crystal & symmetry & system & method & result \\
\hline
Sn₂Ag₃Li₃ & R3m & -0.5% uniaxial strain along [1-100] & PBE & density of states within about 0.2 eV of the Fermi energy 0.258 states/eV per atom; energy relative to the unstrained structure -0.116 meV atom⁻¹; uniaxial tensile stress (negative in compression) 0.086 GPa \\
NiCoRu & P3m1 & +3% biaxial strain in the (0001) plane, other dimensions held & PBEsol & density of states within about 0.2 eV of the Fermi energy 1.517 states/eV per atom; average Fermi velocity 2.823 10⁵ m/s; electron spin polarization in an energy window around EF -18.92 %; largest atomic spin magnetic moment 1.487 Bohr magnetons; energy relative to the unstrained structure 37.59 meV atom⁻¹; direction-averaged in-plane stress σip (positive for tension) 16.23 GPa \\